Crystal	Space group	System	Functional	Remark	E<sub>surf</sub> [J/m^2]
HgSe (mercury selenide)	Pmmn, No. 59	(0 0 1) face, d<sub>slab</sub> = 19.2 Å	GAM	doubtful: it includes the strain energy of another functional's geometry	0.32
Mo<sub>2</sub>W<sub>3</sub>Nb	Imma, No. 74	(1 1 0) face, d<sub>slab</sub> = 6.1 Å	rev-vdW-DF2	doubtful: it includes the strain energy of another functional's geometry	3.74
Ag<sub>8</sub>Au<sub>3</sub>	C2/m, No. 12	(1 0 0) face, d<sub>slab</sub> = 13.1 Å	HSE06	doubtful: it includes the strain energy of another functional's geometry	0.95
Ga4AlSb5	I-4	(100) surface, 14.5 Å film	PET-OMAD-S (machine-learned potential)	-	0.70
MoZr<sub>2</sub>B<sub>6</sub>	P6/mmm, No. 191	(10-10) face, d<sub>slab</sub> = 18.6 Å	PBEsol	-	2.86
CdSnBi2	I-42d	(110) surface, 7.1 Å film	PBEsol	-	0.34
PtRhW	Imm2, No. 44	(1 0 0) face, d<sub>slab</sub> = 4.1 Å	r2SCAN	-	2.75
Rh<sub>2</sub>BaB<sub>2</sub>	I4/mmm, No. 139	(1 0 1) face, d<sub>slab</sub> = 3.7 Å	r2SCAN	-	1.44
SnAg	I4/m, No. 87	(1 0 0) face, d<sub>slab</sub> = 5.3 Å	r2SCAN	-	0.54
AlZnNi<sub>4</sub>Zr<sub>2</sub>	P-3m1, No. 164	(10-10) face, d<sub>slab</sub> = 7.0 Å	PBEsol	-	2.53
SnIrMnTi	F-43m, No. 216	(1 1 0) face, d<sub>slab</sub> = 8.7 Å	LDA	doubtful: it includes the strain energy of another functional's geometry	2.59
Pt2Cu5	C2/c	(001) surface, 6.8 Å film	MEAM (force field)	-	1.86
AlAg<sub>2</sub>F<sub>5</sub>	Immm, No. 71	(1 0 0) face, d<sub>slab</sub> = 9.2 Å	r2SCAN+D3(BJ)+SOC	doubtful: it includes the strain energy of another functional's geometry	0.75
ZnV<sub>2</sub>N	R-3m, No. 166	(11-20) face, d<sub>slab</sub> = 5.7 Å	HSE06	doubtful: it includes the strain energy of another functional's geometry	2.27
Zn<sub>2</sub>MgF<sub>6</sub>	P-31m, No. 162	(10-10) face, d<sub>slab</sub> = 13.3 Å	vdW-DF3-opt2	doubtful: it includes the strain energy of another functional's geometry	0.82
MoTaN	R3m, No. 160	(11-20) face, d<sub>slab</sub> = 4.4 Å	HSE06	doubtful: it includes the strain energy of another functional's geometry	2.68